DFT results

With rev-vdW-DF2, we obtain for SiH<sub>2</sub>I<sub>2</sub> adspecies on the Si termination of C54 TiSi<sub>2</sub>(111) (remark: this method missed its lab check on binding energies; a pose with a barely broken bond is lower; some starts fell apart, so it may be short-lived) a harmonic-oscillator adsorption free energy at 10 Pa, 200 °C of 0.76 eV, a harmonic-oscillator adsorption free energy at 10 Pa, 300 °C of 1.01 eV and a harmonic-oscillator adsorption free energy at 10 Pa, 400 °C of 1.27 eV.

With rev-vdW-DF2, we obtain for SiH<sub>3</sub>OC(CF<sub>3</sub>)(CHC(CF<sub>3</sub>)(O)) adsorbed on the Cu(111) surface (remark: this method missed its lab check on binding energies) a harmonic-oscillator adsorption free energy at 10 Pa, 200 °C of 0.64 eV, a harmonic-oscillator adsorption free energy at 10 Pa, 300 °C of 0.94 eV and a harmonic-oscillator adsorption free energy at 10 Pa, 400 °C of 1.23 eV.

With r2SCAN+rVV10//rev-vdW-DF2, we obtain for N<sub>2</sub> on Al/Sc-terminated Al<sub>3</sub>Sc(111) (remark: the same calculation in rev-vdW-DF2 missed its lab check on binding energies) a harmonic-oscillator adsorption free energy at 10 Pa, 200 °C of 0.30 eV, a harmonic-oscillator adsorption free energy at 10 Pa, 300 °C of 0.56 eV and a harmonic-oscillator adsorption free energy at 10 Pa, 400 °C of 0.82 eV.

With optB88-vdW//rev-vdW-DF2, we obtain for Al(N(CH3)2)2(iPr-amd) adsorbed on Al/Ni-terminated NiAl(110) (iPr-amd: N,N'-diisopropylacetamidinate) (remark: the same calculation in rev-vdW-DF2 missed its lab check on binding energies) a harmonic-oscillator adsorption free energy at 10 Pa, 200 °C of -0.29 eV, a harmonic-oscillator adsorption free energy at 10 Pa, 300 °C of 0.09 eV and a harmonic-oscillator adsorption free energy at 10 Pa, 400 °C of 0.46 eV.

Calculations on adsorbed CH<sub>2</sub>CO on Ru(10-15) with r2SCAN+rVV10//rev-vdW-DF2 (remark: the same calculation in rev-vdW-DF2 missed its lab check on binding energies) yield a harmonic-oscillator adsorption free energy at 10 Pa, 200 °C of -1.32 eV, a harmonic-oscillator adsorption free energy at 10 Pa, 300 °C of -1.04 eV and a harmonic-oscillator adsorption free energy at 10 Pa, 400 °C of -0.76 eV.

Calculations on Ir(CH<sub>2</sub>CHCH<sub>2</sub>)(CO)<sub>3</sub> on Al/Ir-terminated IrAl(110) with rev-vdW-DF2 (remark: this method missed its lab check on binding energies; some starts fell apart, so it may be short-lived) yield a harmonic-oscillator adsorption free energy at 10 Pa, 200 °C of -2.02 eV, a harmonic-oscillator adsorption free energy at 10 Pa, 300 °C of -1.70 eV and a harmonic-oscillator adsorption free energy at 10 Pa, 400 °C of -1.37 eV.

With r2SCAN+rVV10//rev-vdW-DF2, we obtain for Al(CH<sub>3</sub>CH(CH<sub>2</sub>)CH<sub>3</sub>)2F adsorbed on the Al-terminated Al<sub>3</sub>Ti(110) surface (remark: the same calculation in rev-vdW-DF2 missed its lab check on binding energies; some starts fell apart, so it may be short-lived) a harmonic-oscillator adsorption free energy at 10 Pa, 200 °C of -0.32 eV, a harmonic-oscillator adsorption free energy at 10 Pa, 300 °C of -0.03 eV and a harmonic-oscillator adsorption free energy at 10 Pa, 400 °C of 0.27 eV.

Calculations on Ta(CH<sub>3</sub>)<sub>3</sub>Cl<sub>2</sub> on N-terminated ε-TaN(10-11) with rev-vdW-DF2 (remark: this method missed its lab check on binding energies; some starts fell apart, so it may be short-lived) yield a harmonic-oscillator adsorption free energy at 10 Pa, 200 °C of -1.84 eV, a harmonic-oscillator adsorption free energy at 10 Pa, 300 °C of -1.51 eV and a harmonic-oscillator adsorption free energy at 10 Pa, 400 °C of -1.18 eV.

Calculations on SiH<sub>3</sub>N(C(CH<sub>3</sub>)(NCH(CH<sub>3</sub>)<sub>2</sub>))(CH(CH<sub>3</sub>)<sub>2</sub>)* on Co/Si-terminated CoSi(100) with optB88-vdW//rev-vdW-DF2 (remark: the same calculation in rev-vdW-DF2 missed its lab check on binding energies; some starts fell apart, so it may be short-lived) yield a harmonic-oscillator adsorption free energy at 10 Pa, 200 °C of -0.92 eV, a harmonic-oscillator adsorption free energy at 10 Pa, 300 °C of -0.59 eV and a harmonic-oscillator adsorption free energy at 10 Pa, 400 °C of -0.27 eV.

Calculations on TaCp(CO)4 adsorbed on Si-terminated TaSi2(10-12) with rev-vdW-DF2 (remark: this method missed its lab check on binding energies; the surface itself rearranges) yield a harmonic-oscillator adsorption free energy at 10 Pa, 200 °C of 0.37 eV, a harmonic-oscillator adsorption free energy at 10 Pa, 300 °C of 0.69 eV and a harmonic-oscillator adsorption free energy at 10 Pa, 400 °C of 1.01 eV.

Calculations on Ta((CH3)3CN)(N(CH3)2)3 adsorbed on Al-terminated Al3Ta(110) with optB88-vdW//rev-vdW-DF2 (remark: the same calculation in rev-vdW-DF2 missed its lab check on binding energies) yield a harmonic-oscillator adsorption free energy at 10 Pa, 200 °C of -0.77 eV, a harmonic-oscillator adsorption free energy at 10 Pa, 300 °C of -0.39 eV and a harmonic-oscillator adsorption free energy at 10 Pa, 400 °C of 0.00 eV.

With rev-vdW-DF2, we obtain for CH3CH(CH3)NCH2 adsorbed on Ni/Si-terminated NiSi(111) (remark: this method missed its lab check on binding energies) a harmonic-oscillator adsorption free energy at 10 Pa, 200 °C of -1.05 eV, a harmonic-oscillator adsorption free energy at 10 Pa, 300 °C of -0.75 eV and a harmonic-oscillator adsorption free energy at 10 Pa, 400 °C of -0.46 eV.

Calculations on Al(C<sub>2</sub>H<sub>5</sub>)I<sub>2</sub> on Al-terminated γ-TiAl(110) with rev-vdW-DF2 (remark: this method missed its lab check on binding energies; some starts fell apart, so it may be short-lived) yield a harmonic-oscillator adsorption free energy at 10 Pa, 200 °C of -0.57 eV, a harmonic-oscillator adsorption free energy at 10 Pa, 300 °C of -0.29 eV and a harmonic-oscillator adsorption free energy at 10 Pa, 400 °C of -0.01 eV.

With optB88-vdW//rev-vdW-DF2, we obtain for Al(acac)(CH3)2 adsorbed on Al-terminated RuAl(100) (acac: acetylacetonate) (remark: the same calculation in rev-vdW-DF2 missed its lab check on binding energies) a harmonic-oscillator adsorption free energy at 10 Pa, 200 °C of -1.24 eV, a harmonic-oscillator adsorption free energy at 10 Pa, 300 °C of -0.91 eV and a harmonic-oscillator adsorption free energy at 10 Pa, 400 °C of -0.58 eV.

With RPBE//rev-vdW-DF2, we obtain for N<sub>2</sub> adsorbed on the Mo/N-terminated (001) surface of β-Mo<sub>2</sub>N (remark: the same calculation in rev-vdW-DF2 missed its lab check on binding energies) a harmonic-oscillator adsorption free energy at 10 Pa, 200 °C of 0.67 eV, a harmonic-oscillator adsorption free energy at 10 Pa, 300 °C of 0.93 eV and a harmonic-oscillator adsorption free energy at 10 Pa, 400 °C of 1.18 eV.

Calculations on adsorbed CH<sub>2</sub>CHCHCCH<sub>2</sub> on Mo(111) with rev-vdW-DF2 (remark: this method missed its lab check on binding energies) yield a harmonic-oscillator adsorption free energy at 10 Pa, 200 °C of -2.26 eV, a harmonic-oscillator adsorption free energy at 10 Pa, 300 °C of -1.95 eV and a harmonic-oscillator adsorption free energy at 10 Pa, 400 °C of -1.66 eV.

Calculations on N(CH<sub>3</sub>)<sub>3</sub>* on the Ni-terminated δ-Ni<sub>2</sub>Si(100) surface (axes b < a < c) with rev-vdW-DF2 (remark: this method missed its lab check on binding energies) yield a harmonic-oscillator adsorption free energy at 10 Pa, 200 °C of -0.22 eV, a harmonic-oscillator adsorption free energy at 10 Pa, 300 °C of 0.03 eV and a harmonic-oscillator adsorption free energy at 10 Pa, 400 °C of 0.28 eV.

Calculations on the C(CH<sub>2</sub>CH<sub>3</sub>)CH<sub>2</sub>CH<sub>2</sub>CH<sub>2</sub>CH ring adsorbed on Ir(111) with optB88-vdW//rev-vdW-DF2 (remark: the same calculation in rev-vdW-DF2 missed its lab check on binding energies) yield a harmonic-oscillator adsorption free energy at 10 Pa, 200 °C of -0.09 eV, a harmonic-oscillator adsorption free energy at 10 Pa, 300 °C of 0.20 eV and a harmonic-oscillator adsorption free energy at 10 Pa, 400 °C of 0.50 eV.

Calculations on Al(Me-amd)(CH3)2 adsorbed on Rh(111) (Me-amd: N,N'-dimethylacetamidinate) with r2SCAN+rVV10//rev-vdW-DF2 (remark: the same calculation in rev-vdW-DF2 missed its lab check on binding energies; some starts fell apart, so it may be short-lived; the slab's lower magnetic state isn't used) yield a harmonic-oscillator adsorption free energy at 10 Pa, 200 °C of -1.31 eV, a harmonic-oscillator adsorption free energy at 10 Pa, 300 °C of -0.96 eV and a harmonic-oscillator adsorption free energy at 10 Pa, 400 °C of -0.61 eV.

Calculations on C2H4 adsorbed on N/Ti-terminated TiN(100) with rev-vdW-DF2 (remark: this method missed its lab check on binding energies) yield a harmonic-oscillator adsorption free energy at 10 Pa, 200 °C of 0.67 eV, a harmonic-oscillator adsorption free energy at 10 Pa, 300 °C of 0.89 eV and a harmonic-oscillator adsorption free energy at 10 Pa, 400 °C of 1.10 eV.

Calculations on WF<sub>6</sub> adsorbed on Si-terminated t-WSi<sub>2</sub>(112) with RPBE//rev-vdW-DF2 (remark: the same calculation in rev-vdW-DF2 missed its lab check on binding energies) yield a harmonic-oscillator adsorption free energy at 10 Pa, 200 °C of 0.87 eV, a harmonic-oscillator adsorption free energy at 10 Pa, 300 °C of 1.10 eV and a harmonic-oscillator adsorption free energy at 10 Pa, 400 °C of 1.32 eV.

With r2SCAN+rVV10//rev-vdW-DF2, we obtain for C2H2 adsorbed on Pt(111) (remark: the same calculation in rev-vdW-DF2 missed its lab check on binding energies) a harmonic-oscillator adsorption free energy at 10 Pa, 200 °C of -1.79 eV, a harmonic-oscillator adsorption free energy at 10 Pa, 300 °C of -1.53 eV and a harmonic-oscillator adsorption free energy at 10 Pa, 400 °C of -1.27 eV.

With optB88-vdW//rev-vdW-DF2, we obtain for SiCl<sub>3</sub>CH<sub>3</sub> adsorbed on the (111) facet of CoSi<sub>2</sub> with Si as the terminating layer (remark: the same calculation in rev-vdW-DF2 missed its lab check on binding energies) a harmonic-oscillator adsorption free energy at 10 Pa, 200 °C of 0.69 eV, a harmonic-oscillator adsorption free energy at 10 Pa, 300 °C of 0.92 eV and a harmonic-oscillator adsorption free energy at 10 Pa, 400 °C of 1.16 eV.

Calculations on adsorbed BH<sub>3</sub> on W(110) with optB88-vdW//rev-vdW-DF2 (remark: the same calculation in rev-vdW-DF2 missed its lab check on binding energies) yield a harmonic-oscillator adsorption free energy at 10 Pa, 200 °C of -1.75 eV, a harmonic-oscillator adsorption free energy at 10 Pa, 300 °C of -1.49 eV and a harmonic-oscillator adsorption free energy at 10 Pa, 400 °C of -1.24 eV.